C$_{13}$H$_{11}$N [P2$_1$]; r²SCAN+rVV10 shifted to the HSE06 gap; refractive index at long wavelengths: 1.88; electronic permittivity: 3.54; refractive index at 589 nm: 1.95; birefringence at long wavelengths: 0.407; birefringence at 589 nm: 0.478; Abbe number: 17